Within HSE06 ΔSCF on r2SCAN+rVV10 geometries, a Sb atom (in C4H9O2Sb; bonded to 2 O, and to O of the surface) of the adsorbed product of the step O-Sb(OEt)2* + H → O-Sb(OEt)(OCHMe)* + H2 (earlier: Sb(OEt)3 binds at O-H and loses OEt as EtOH) on α-cristobalite SiO2(101) with 4.9 single silanols per nm² (coverage 0.61 per nm²) (remark: its lab check passed, but had no case like this; its calibration, in a metal, may not carry over; the product may have lower forms; less sure, as electrons probably drifted into a level that the hole pulls down) is found to have an E_B(Sb 3d5/2) (adsorbate-free surface E_vac = 0, calibrated to one experimental line) of 536.25 eV.